Calculated properties

[ωB97M-V/C-PCM//B3LYP-D4] the aqueous oxidation of the Ge-Si bond of GeH2(OH)-SiH3 (a cluster model of SiGe) by H2O2 with HF, 3 further explicit waters, etchant at 1 mol/L, its parts already together, multistep oxidation (remark: this method missed its lab check): free energy of the pre-reaction complex with respect to the isolated reactants at 25 °C = 15.7 kJ mol⁻¹, ΔG(INT) vs. separated reactants (bond intact, 25 °C) = 20.0 kJ mol⁻¹, Gibbs energy of the second transition state relative to the separated reactants (Ge-O forms, Si-O forms, Ge-Si breaks, O-O breaks and 2 H transfers, 25 °C) = 75.7 kJ/mol, G(product complex) − G(separated reactants) at 25 °C = -439.6 kJ mol⁻¹
[DFT (PBEsol)] Re 2-atom cluster on dimerized Si(100)-(2×1) carrying a single H on every dimer atom, most stable isomer identified, with any surface reaction (remark: the same calculation in r2SCAN+rVV10 missed its lab check; it reacts with the surface, and a lower structure may well be missing): energy per metal atom referenced to the bulk phase of the metal = 2.34 eV, E_b/n relative to isolated gas-phase atoms (positive = bound) = 6.45 eV
[r2SCAN+rVV10] one Ga atom on free-standing monolayer 1H-WSe2 with O in place of one Se of the upper face, where it lands from above, in a periodic sheet of 81 atoms (remark: the spin state depends on the k-mesh): highest occupied level relative to vacuum on the atom side = -3.66 eV, bottom empty electronic level, measured from the vacuum level on the side where the atom sits = -3.58 eV
[r2SCAN+rVV10//rev-vdW-DF2] the reaction Ni(CH2CHCH2)(Cp)* → Ni(CH2CHCH2)* + (Cp)* on Si-terminated NiSi2(111) precovered with 5.2 I per nm², 1.15 nm² cell (remark: the same calculation in rev-vdW-DF2 missed its lab check on clean surfaces' barriers; any barrier to entering the layer is left out; DFT didn't follow the whole path): transition-state energy relative to the gas-phase reactant = -0.22 eV
[PBEsol on HSE06 geometries] bixbyite Y2O3, defect pair of Hf substituting for Y and Hf substituting for Y, charge -1, spin 1/2, on the Y site with 6 O at a mean 2.28 Å and the Y site with 6 O at a mean 2.28 Å, about C1 symmetry, nucleus: Y with 6 O at 2.28 to 2.36 Å, 3.84 Å from the atom with the most spin (remark: hardly checked against measurements for such a metal; the orbital term is left out, and may be large; the isotropic part lacks core polarization): isotropic HFCC of ⁸⁹Y = -33.0 MHz, A_dip(⁸⁹Y) (A∥ = A_iso + 2A_dip) = -1.57 MHz
[r2SCAN with HSE06 band edges] cubic ordered AlSb0.125As0.875 in #216, Bi substituting for Al, ordered alloy, 16e, As×4 at 2.48 Å on average: lowest stable charge state = 0.00 e
[LAK on r2SCAN geometries] amorphous In-Ga-Zn oxide (In:Ga:Zn = 1:3:6), Ga atom (neighbours O at 1.86, 1.90, 1.91 and 2.17 Å; nearest metal Zn at 2.82 Å; 1.83 Å from the defect) at an O vacancy with one H 2.4 Å away (charge 0; as H on metal; the missing O was bonded to 1 Ga and 2 Zn; the metals nearest to the vacant site are Zn at 1.6 Å, Ga at 1.8 Å, Ga at 2.7 Å, Zn at 2.9 Å and Zn at 3.4 Å) (remark: a learned potential made the glass; this form is never the stable one in HSE06): s-orbital spin population in the atom's PAW sphere = 0.053 electrons, p-projected spin density integrated over the atomic PAW sphere = 0.052 electrons, d spin density integrated over the atom's PAW sphere = 0.009 electrons
[DFT (r2SCAN)] a-InGaZnO (In:Ga:Zn = 1:3:2), O atom (bonded to 1 In, 1 Ga and 2 Zn at 1.88 to 2.13 Å), quenched, defect-free, sample ID 6 (remark: such values missed their lab check; a learned potential made the glass): ¹⁷O NMR quadrupolar coupling parameter C_Q = 1.85 MHz, quadrupolar asymmetry parameter η_Q = 0.75
[r2SCAN+rVV10] slab model of the orthorhombic Pca21 Hf0.5Zr0.5O2 (100) surface (free-standing, 6 cation layers), P along the c axis, layer-ordered Hf/Zr with one cation species per plane, (1×2) in-plane cell, bare surfaces, 2 In on Hf sites and 1 O vacancy per 51 Å², dopants at the film centre (remark: not checked against measurements; the doped film is only metastable; includes a rearrangement of a face): incorporation energy per In dopant from C-type In2O3, with monoclinic HfO2 as by-product = 0.797 eV per In
[rev-vdW-DF2] uncovered (110) face of molybdenum, band of the symmetric Mo-Si stretch of SiH bonded to three Mo (2 modes per cell) at the reacting site after the step Si2H6 → SiH3* + SiH3*, cell area 1.1 nm² (remark: not checked against measurements; the product may have lower forms): IR intensity per cell with the field normal to the surface = 5.0 km/mol
[G0W0@ωB97X-D3(BJ)//ωB97X-D3(BJ)] gaseous Ga(dmae), name: (2-dimethylaminoethoxo)gallium (remark: not checked against measurements): E_B of occupied level 8 (numbered from the HOMO, degenerate levels grouped) = 14.4 eV, E_B of occupied level 9 (numbered from the HOMO, degenerate levels grouped) = 14.6 eV, E_B of occupied level 10 (numbered from the HOMO, degenerate levels grouped) = 15.3 eV, E_B of occupied level 11 (numbered from the HOMO, degenerate levels grouped) = 16.3 eV, E_B of occupied level 12 (numbered from the HOMO, degenerate levels grouped) = 17.0 eV, E_B of occupied level 13 (numbered from the HOMO, degenerate levels grouped) = 19.4 eV
[DFT (r2SCAN)] β-Ga2O3, K substituting for Ga, q = -2 defect at the Ga(oct) position: off-centre shift of potassium relative to the lattice site = 0.24 Å
[rev-vdW-DF2] (11-20)-oriented 4H-SiC with hydrogen surface termination outside the reaction site, band of the Si-H stretch of SiH bonded to three C (the higher in wavenumber of 2 such; 2 modes per cell) beside the reacting site before the step SiH4(g) → SiH3* + H* (at two bonded surface atoms (bare Si and bare C)), cell area 1.1 nm²: intensity-weighted mean harmonic frequency = 2130 cm-1
[DFT (r2SCAN)] amorphous TaB2 (remark: not checked against measurements; a learned potential made the glass): density = 11.28 g/cm³, rough bulk modulus = 250 GPa
[r2SCAN+rVV10] rutile-type TiO2–SnO2 superlattice with (101) interfaces, unstressed stack of alternating 3- and 1-cation-plane slabs, Pc space group, ideal rutile coordinate system (remark: this method missed its lab check; the rutile cell can't hold a distortion that may lower it; functionals disagree on whether it's polar; undoped rutile TiO2 comes out much too soft): soft phonon frequency for polarization along a = 23 cm-1, soft-mode frequency (E ∥ b) = 76 cm-1, soft-mode frequency ω_s in the c direction = 23 cm-1, proportion of the ionic dielectric response along a arising from the soft phonon = 0.88, soft-mode share of the b-axis lattice permittivity = 0.22, soft-mode fraction of the ionic dielectric tensor component ε_ion,cc = 0.86
[HSE06 ΔSCF] Al2O3 on cation-terminated In0.5Ga0.5As(001), O atom (bonded to 1 Si at 1.70 Å, 1 Al at 1.88 Å and 1 In at 2.36 Å; bonded to the added Si; 0.4 Å into the amorphous Al2O3 from the interface) at a Ga dangling bond (backed by two As and one O) with Si in place of the Ga (charge 0; 0.2 Å into the In0.5Ga0.5As from the interface) in a stack (remark: atoms' shifts narrowly missed their lab check; one small model of the interface; the alloy is an ordered stand-in): O 1s BE shift (reference: mean peak position inside the amorphous Al2O3, defect absent) = -0.18 eV